Calculated properties

According to rev-vdW-DF2, AbA/BaB/AcA/CaC-stacked 4-layer MoSe2 (registry given bottom first, anions in caps) (remark: not checked against measurements) has a valence band maximum relative to the vacuum above of -5.266 eV and a conduction band minimum relative to the vacuum above of -4.339 eV.
According to scalar-relativistic MP2, an isolated pair of neutral Ru and Ir atoms (lowest electronic state found, head-on collision, by centre-of-mass energy) (remark: not checked against measurements; lacks spin-orbit coupling, which matters here; far from CCSD(T), as second order isn't enough) has a distance of closest approach (at 1 eV) of 1.677 Å, a distance of closest approach (at 3 eV) of 1.632 Å and a distance of closest approach (at 10 eV) of 1.530 Å.
According to optB88-vdW//rev-vdW-DF2, adsorbed AlCl on Al/Ir-terminated IrAl(110) (remark: the same calculation in rev-vdW-DF2 missed its lab check on binding energies) has a harmonic free energy of adsorption at 10 Pa (200 °C) of -2.05 eV, a harmonic free energy of adsorption at 10 Pa (300 °C) of -1.81 eV and a harmonic free energy of adsorption at 10 Pa (400 °C) of -1.57 eV.
At the scalar-relativistic MP2 level, a pair of neutral In and Pt atoms in vacuum (lowest potential curve found, separated-atom asymptote set to zero) (remark: not checked against measurements; lacks spin-orbit coupling, which matters here) shows an interaction energy (1.1 Å apart) of 196.3 eV, an interaction energy (1.2 Å apart) of 126.5 eV, an interaction energy (1.3 Å apart) of 81.60 eV, an interaction energy (1.4 Å apart) of 51.43 eV, an interaction energy (1.5 Å apart) of 31.49 eV and an interaction energy (1.6 Å apart) of 18.47 eV.
According to r²SCAN with HSE06 band edges, Pb-site Cu in Pb2ZrTiO6 in R3m, rhombohedral (site 3a, first coordination shell 9 × O, average site–O distance 2.77 Å) (remark: a further charge may be stable; this method missed its lab check) has a highest stable charge of 1 e.
At the PW6B95-D3(BJ)//ωB97X-D3(BJ) level, the reactant complex of the gas-phase insertion Pt(CH3)2(cod) + SiCl2 → Pt(SiCl2CH3)(CH3)(cod) (singlet; cod: 1,5-cyclooctadiene) (remark: not checked against measurements) shows an enthalpy at 298 K relative to the separated reactants of -68.8 kJ/mol.
According to r2SCAN, the N–vacancy pair (N_Si–Va_Si) in Si (total magnetic moment 1 μB for q = 0 and 0 μB for q = -1) (remark: the spin is unsure; such values missed their lab check) has an emission width at 0 K (hole capture at charge -1) of 0.08 eV.
At the PBEsol level, interstitial P in Ni2Si in Pnma (remark: not checked against measurements; a host atom left its site as it relaxed) shows a formation energy relative to that of P's most stable site (extreme Ni-rich limit, where a native defect costs no energy) of 4.75 eV, a formation energy relative to that of P's most stable site (extreme Si-rich limit, where a native defect costs no energy) of 2.58 eV and a formation energy relative to that of P's most stable site (chemical potentials midway between their two extremes) of 3.67 eV.
According to r²SCAN+rVV10, HNEtMe adsorbed on bare C54-TiSi2(001) (coverage 0.64 per nm², intact) (remark: the thin slab distorts; the surface is metastable, as it has a lower form) has a net Bader charge on the adsorbate of -0.02 e and a work function change on adsorption of -0.56 eV.
According to LAK on r²SCAN geometries, an O atom (bonded to 4 In; 3.53 Å from the defect) at an O vacancy holding one H (charge +1; as H on metal; the missing O was bonded to 3 In; nearest metals In at 2.1 Å, In at 2.3 Å, In at 2.5 Å, In at 3.1 Å and In at 3.2 Å) in amorphous In-Zn oxide (In:Zn = 5:1) (remark: such values missed their lab check; a learned potential made the glass) has a quadrupole coupling C_Q of ¹⁷O of 2.86 MHz.
According to r²SCAN+rVV10, SiMe3(NHSiMe3) adsorbed on bare CoSi2(111), ending in a Si-Co-Si trilayer (coverage 0.91 × 10¹⁴ cm⁻², molecular state) (remark: not checked against measurements) has an adsorption energy (negative if bound) of -0.62 eV.
At the r²SCAN+rVV10 on rescaled rev-vdW-DF2 geometries level, an interstitial N atom beneath the tetragonal WSi2(112) surface with Si termination (1.2 N nm⁻², minimum-energy subsurface site no deeper than 2.15 Å) (remark: the same calculation in rev-vdW-DF2 missed its lab check on pure metals) shows an absorption energy (N taken from gaseous NH3 minus 3/2 H2, negative if exothermic) of 2.18 eV and an energy relative to N on the surface of 2.24 eV.
According to optB88-vdW//r²SCAN+rVV10, the reaction [C2H3O2]* + Ru(PhEt)(Et-chd) → [C2H3O2]Ru(PhEt)* + Et-chd (Ru(PhEt)(Et-chd) = (1-ethyl-1,4-cyclohexadiene)(ethylbenzene)ruthenium) at a full inhibitor layer of acetic acid (bound by AcOH + OH* → C2H3O2* + H2O; 0.7 per nm²) on methyl-terminated amorphous SiO2 with residual OH (2.8 Si-CH3 and 1.4 OH per nm²), a model of SiOCH (1.45 nm² supercell) (remark: not checked against measurements; one patch of a glass that a learned potential made; the slab may have a lower form) has a reaction energy (from the separated reactants to the separated products) of 2.54 eV.
At the r²SCAN+rVV10 level, wurtzite AlN with Mg on 25% of the cation sites and Ta on 12.5% of the cation sites ((0001) film at -1% biaxial strain, one quasi-random Al30Mg12Ta6N48 cell) shows a mean Bader charge of Al of 2.49 e, a mean Bader charge of Ta of 2.50 e, a mean Bader charge of Mg of 1.69 e and a mean Bader charge of N of -2.30 e.
According to ωB97M-V//r²SCAN+rVV10, the reaction Hf(hfac)2* + 2 F* → Hf vacancy + HfF2(hfac)2(g) at a top Hf atom (originally bonded to 6 F) on HfF4(100) surface (1.52 nm² surface cell) (remark: not checked against measurements; a state may be metastable; crowded by its periodic images) has a desorption energy of the etch product of 4.08 eV.
At the r²SCAN on HSE06 geometries level, Mn on Ga's site in wurtzite GaN in P63mc (charge 0, spin 2, about C3v symmetry, nucleus: Ga with 4 N at 1.94 to 1.97 Å, 3.17 Å from the atom with the most spin, mean of 3 alike) shows a quadrupole coupling eQVzz/h of ⁶⁹Ga of 7.52 MHz and a net spin on the atom (in its Voronoi cell) of 0.011 electrons.
At the r2SCAN level, O-site As in c-In2O3 shows a unpaired electrons (charge +5) of 0.0, a unpaired electrons (charge +4) of 1, a unpaired electrons (charge +3) of 0.0, a unpaired electrons (charge +1) of 0.0 and a local moment on the As atom (charge +4, in its PAW sphere) of 0.31 μB.
According to r2SCAN, a Ga atom (bonded to 4 O; 3.98 Å from the defect) at an O vacancy holding one H (charge +1; as H on metal; the missing O was bonded to 2 In and 1 Ga; nearest metals Ga at 1.9 Å, In at 2.1 Å, In at 2.7 Å, In at 3.5 Å and In at 3.6 Å) in amorphous InGaZnO4 (remark: not checked against measurements; a learned potential made the glass; without the cell's charged background, about 0.2 eV higher per unit of positive charge; with the core hole its sign may differ) has an initial-state Ga 1s binding-energy shift (relative to its element's mean in the defect-free film) of -0.12 eV and an initial-state Ga 1s binding-energy shift (relative to the same atom without the defect) of 0.06 eV.
According to r²SCAN+rVV10, the P21/c monoclinic phase of HfO2 with Te dopants occupying 6.25% of cation sites (fully relaxed, single Hf30Te2O64 SQS) has a mean Born effective charge of Te of 5.42 e, a mean Born effective charge of Hf of 5.17 e and a mean Born effective charge of O of -2.59 e.
According to ωB97M-V//ωB97X-D3(BJ), the appearance of F⁺ from gaseous CoH2F under electron impact (co-products: CoH2 + 2 e⁻) (remark: not checked against measurements; a ground state's spin is unsure; a species has a lower, rearranged form) has a thermochemical threshold energy at 0 K of 20.69 eV.
At the PBE0-D3(BJ)/SMD//B3LYP-D4 level, the cleavage of the Hf–O bond of the hafnium silicate cluster model HfF3-OSi(OH)3 by HF2⁻ in water (extra explicit H2O: 3, etchant: 1 mol/L, path: alternative to lowest found, mechanism: metal binds incoming group first) (remark: this method missed its lab check; the metal has fewer neighbors than in many solids, so may react far more easily than its film; the metal may hold too few waters; ωB97M-V's barriers on metals are below measured ones; forms with a further bridge, which can be much lower, were left out) shows a Gibbs energy barrier at 25 °C (largest rise from the reactants or any minimum reached first) of 42.9 kJ/mol.
According to r²SCAN+rVV10, a surface Mo atom (bonded to 2 O and 10 Mo, and to O of the adsorbate; 1.1 Å below the adsorbate-free surface's top heavy atom) beside intact adsorbed tBuCOOH on Mo(110) surface with a 1/2 ML (2×1) oxygen overlayer in threefold sites (areal coverage of 0.89 per square nanometer) has a shortest bond length Mo-O of 2.04 Å, a longest bond length Mo-O of 2.07 Å, a shortest bond length Mo-Mo of 2.60 Å, a longest bond length Mo-Mo of 3.19 Å and a bond length Mo-O (to the adsorbate) of 2.40 Å.
At the PBEsol (partly with r²SCAN force constants) + T-matrix level, B-site Cu in cubic BN (charge state -2) (remark: not checked against measurements; the defect's scattering is probably a little low; a weak resonance can come from the cell's size; from a small supercell, whose images affect the defect strongly) shows a resonant phonon-scattering frequency of 6.3 THz.
At the r²SCAN-D4//PBE0-D3(BJ) level, the gas-phase reaction Cu(nacnac)(C2H4) → Cu(nacnac) + C2H4 (nacnac: N,N'-dimethyl-2,4-pentanediiminato) (remark: this method missed its lab check) shows a bond dissociation enthalpy at 298 K of 165.0 kJ/mol.